1. NiAuIn₄ in P4/mmm, no. 123: HSE06 hybrid DFT lowest zone-center optical phonon frequency (negative if imaginary) 73.92 1/cm
2. MoTi2Al in Fm-3m: r2SCAN meta-GGA lowest zone-center optical phonon frequency (negative if imaginary) 177.3 1/cm
3. SnPb₅Te₆ in P3̄1m, no. 162: PET-OMat-S (machine-learned potential) lowest zone-center optical phonon frequency (negative if imaginary) -33.43 1/cm
4. CsY₂TlS₄ in P6̄m2, no. 187: rVV10+SOC lowest zone-center optical phonon frequency (negative if imaginary) 38.66 1/cm
5. Hf₃NbCN₃ in P4/mmm, no. 123: DFT (PBEsol) lowest zone-center optical phonon frequency (negative if imaginary) 104.8 1/cm, phonon-limited basal-plane resistivity at room temperature 15.23 μΩ cm, ρ_ph(300 K) along c 24.99 μΩ cm, λ 0.817, electronic mean free path ℓ at room temperature 4.426 nm
6. K₂ZrTaO₆ in Fm3̄m, no. 225: SevenNet-l3i5 (machine-learned potential) lowest zone-center optical phonon frequency (negative if imaginary) 118.7 1/cm
7. Zn₄VPN₆ in Cm, no. 8: HSE06 hybrid DFT lowest zone-center optical phonon frequency (negative if imaginary) 124.3 1/cm
8. CaSrSTe in R3m: optB88-vdW lowest zone-center optical phonon frequency (negative if imaginary) 108.2 1/cm
9. AlPO4 in P21: PET-OMat-S (machine-learned potential) lowest zone-center optical phonon frequency (negative if imaginary) 40.83 1/cm
10. RhNi₃Zn₄ in P4/mmm, no. 123: r2SCAN meta-GGA lowest zone-center optical phonon frequency (negative if imaginary) 77.27 1/cm
11. NbV2CN2 in Amm2: SevenNet-0 (machine-learned potential) lowest zone-center optical phonon frequency (negative if imaginary) 84.06 1/cm
12. β-PbO₂, +0.75% uniaxial strain along [100]: DFT-LDA (remark: doubtful: the cells may differ in a second way, such as a distortion that only some of them made, so their differences needn't come from the stated change) lowest zone-center optical phonon frequency (negative if imaginary) 89.03 1/cm
13. Y₂ZnIn in Fm3̄m, no. 225: HSE06 hybrid DFT lowest zone-center optical phonon frequency (negative if imaginary) 115.2 1/cm
14. Rb₂MnCl₅Br in I4mm, no. 107: SevenNet-l3i5 (machine-learned potential) lowest zone-center optical phonon frequency (negative if imaginary) 38.21 1/cm
15. Rb2WO2F4 in C2/m, on the lattice of K2WO2F4: r2SCAN+D3(BJ) lowest zone-center optical phonon frequency (negative if imaginary) 81.67 1/cm, orientationally averaged electronic relative permittivity ε_r,∞ 2.711, directionally averaged long-wavelength refractive index 1.646
16. chalcopyrite AuInS₂: DFT (PBEsol) lowest zone-center optical phonon frequency (negative if imaginary) -26.92 1/cm